Calculated properties

Compound, System, Functional, Remark, Shortest bond from adsorbate O to surface Ti [Å]
O2 adsorbed on bare TiC(100), "coverage 0.82 per nm², intact", rev-vdW-DF2, "at best metastable, as a reacted form is lower in r2SCAN+rVV10", 1.96